HSE06 hybrid DFT run on Al3InN2P2 (space group P3m1) finished: calculated minimum direct band gap = 0.393 eV, direction-averaged hole mass mh (harmonic mean) = 0.389 m_e, Hill shear modulus = 56.46 GPa, isotropic Young's modulus in the Voigt–Reuss–Hill (VRH) scheme = 145.9 GPa, elastic modulus C11 = 188.7 GPa, elastic modulus C12 = 78.75 GPa
DFT-LDA run on rhombohedral AlBiO3 finished: calculated minimum direct band gap = 2.956 eV
HSE06 hybrid DFT run on Al4AsSb3 (space group Amm2), at 1 GPa finished: calculated minimum direct band gap = 1.181 eV
GW (G0W0 from r2SCAN) run on K2H2S (space group C2/c) finished: calculated minimum direct band gap = 6.247 eV
DFT (PBEsol) run on wurtzite-kesterite ZnCu2SiS4, biaxially strained by +2.4% in the (100) plane finished: calculated minimum direct band gap = 1.488 eV [measured: unstrained ZnCu2SiS4 (wurtz-stannite, Pmn21): smallest direct gap 3.32 eV (300 K)]
PBEsol+D3(BJ) run on CsAuF6 (space group R-3m), -1% biaxial strain in the (0001) plane finished: calculated minimum direct band gap = 2.080 eV
r2SCAN meta-GGA run on Ge2Si (space group I-4m2), [001]–[110] shear strain: +3% finished: calculated minimum direct band gap = 0.584 eV
r2SCAN meta-GGA run on HfSeH2 (space group Pmn21), +2% axial strain along [100] at fixed cross-section finished: calculated minimum direct band gap = 0.479 eV
HSE06 hybrid DFT run on Cd2PbRb2Se4 (space group C2/m), uniaxially strained by +2% along [010] finished: calculated minimum direct band gap = 2.662 eV
r2SCAN meta-GGA run on SrHfV2O8 (space group C2/m) finished: calculated minimum direct band gap = 3.565 eV
RS-DDH run on AcCsSSe (space group R3m) finished: calculated minimum direct band gap = 4.283 eV
LDA (VWN) run on spinel CdIn2O4 (space group Fd-3m), +2.4% biaxial strain in the (111) plane, other dimensions held finished: calculated minimum direct band gap = 0.785 eV